First-principles data

At the RPBE level, a (110) slab of zinc-blende gallium arsenide (6.0 Å slab) (remark: doubtful: it includes the strain energy of another functional's geometry) shows a surface formation energy of 0.47 J/m^2. When it is measured, the surface energy is 0.86 J/m² (zinc-blende, (110) face).

At the PBE level, a (100) slab of lanthanum titanium silicide (LaTiSi2) (Pmn21, orthorhombic) (9.3 Å slab) shows a surface formation energy of 1.11 J/m^2.

According to PBE+D3(BJ), a (10-11) slab of trigonal tellurium (P3121, trigonal) (8.4 Å slab) (remark: doubtful: it includes the strain energy of another functional's geometry) has a surface formation energy of 0.89 J/m^2.

According to LDA, the (010) surface of Nb2Se3 (P21/m) (5.2 Å film) (remark: doubtful: it includes the strain energy of another functional's geometry) has a surface formation energy of 1.05 J/m^2.

According to r²SCAN, a (010) slab of titanium palladium silicide (TiPdSi2) (Pmc21, orthorhombic) (4.8 Å slab) has a surface formation energy of 1.26 J/m^2.

According to PBEsol, a (110) slab of platinum copper oxide (PtCuO2) (Pmna, orthorhombic) (8.2 Å slab) has a surface formation energy of 1.38 J/m^2.

At the PW91 level, the (010) surface of NiSi (Pmmn) (9.8 Å film) (remark: doubtful: it includes the strain energy of another functional's geometry) shows a surface formation energy of 1.55 J/m^2.

According to r²SCAN, the (10-11) surface of Au4Cu (R-3m) (5.0 Å film) (remark: doubtful: it includes the strain energy of another functional's geometry) has a surface formation energy of 1.04 J/m^2. Experimentally, Cu0.2Au0.8 (alloy) has a mean surface energy of 1.14 J/m² (1123 K).

According to MACE-MPA-0 (machine-learned potential), the (001) surface of WMo2Si6 (C222) (13.2 Å film) has a surface formation energy of 2.03 J/m^2.

At the PBEsol level, the (010) surface of Ge2Sc2Se2Te3 (Cm) (11.4 Å film) shows a surface formation energy of 0.23 J/m^2.

According to PBEsol, a (11-20) slab of In2NP (P3m1, trigonal) (3.8 Å slab) has a surface formation energy of 0.47 J/m^2.

At the PBEsol level, a (010) slab of ordered In0.8Ga0.2P0.2As0.8 (Imm2, orthorhombic) (4.2 Å slab) shows a surface formation energy of 0.49 J/m^2.